Y$_{6}$AsS$_{4}$ in #63 by SevenNet-l3i5 (machine-learned potential) (remark: without LO-TO splitting) => highest-frequency Γ mode without LO–TO splitting 311 cm^-1